HfO2/SiO2 on a (110)-oriented silicon substrate, O atom (bonded to 1 H at 0.97 Å, 1 Si at 1.71 Å and 1 Hf at 2.17 Å; bonded to the added H; 1.4 Å into the amorphous SiO2 from the SiO2/HfO2 interface nearest the channel's lower face) at interstitial H (charge +1; 1.5 Å into the amorphous SiO2 from the SiO2/HfO2 interface nearest the channel's lower face) in a stack; PBEsol ΔSCF on HSE06 geometries (remark: atoms' shifts narrowly missed their lab check; one small model of the interface; a final state kept from drawing electrons into an empty level); core-level O 1s binding-energy shift (relative to the mean line inside the amorphous SiO2 on the channel's upper face without the defect) 2.51 eV; initial-state part of the O 1s shift (relative to the mean line inside the amorphous SiO2 on the channel's upper face without the defect) 2.23 eV; final-state (screening) part of the O 1s shift (relative to the mean line inside the amorphous SiO2 on the channel's upper face without the defect) 0.28 eV
low-density amorphous InGaZnO4 (5.24 g/cm³), O atom (neighbours Ga at 1.78 Å (which has 4 O), Ga at 1.88 Å (5 O), Zn at 2.01 Å (4 O); 2.55 Å from the defect) at an O vacancy holding one H (charge -1; as H on metal; the missing O was bonded to 1 Ga and 2 Zn; nearest metals Zn at 1.6 Å, Ga at 1.7 Å, Zn at 2.1 Å, Zn at 2.8 Å and Zn at 3.7 Å); HSE06 ΔSCF on r²SCAN geometries (remark: not checked against measurements; a learned potential made the glass; it may ionize in a larger cell; metals trap two of the electrons, and in HSE06 such forms are almost never as stable as charge +1; without the cell's charged background, about 0.2 eV higher per unit of positive charge); core-level O 1s binding-energy shift (relative to its element's mean in the defect-free film) -0.93 eV
Si(111)–SiO2 interface, O atom (bonded to 2 Si at 1.60 to 1.67 Å with an angle of 151°; 4.0 Å from the defect's centre; 0.9 Å into the amorphous SiO2 from the interface) at interstitial H (charge -1; 3.0 Å into the Si from the interface) in a stack; HSE06 ΔSCF (remark: atoms' shifts narrowly missed their lab check; one small model of the interface); core-level O 1s binding-energy shift (relative to the same atom without the defect) -0.56 eV
amorphous 2:1:1 indium-gallium-zinc oxide, O atom (neighbours Zn at 1.86 Å (which has 4 O), In at 2.09 Å (5 O), In at 2.11 Å (6 O); 3.68 Å from the defect) at interstitial H (charge -1; as H on metal; nearest metals In at 1.8 Å, Ga at 2.4 Å, In at 2.6 Å, In at 3.2 Å and Zn at 3.4 Å); r²SCAN ΔSCF (remark: not checked against measurements; a learned potential made the glass; usually not the lowest form at this charge; includes a lasting rearrangement of the glass; without the cell's charged background, about 0.2 eV higher per unit of positive charge); core-level O 1s binding-energy shift (relative to its element's mean in the defect-free film) -0.53 eV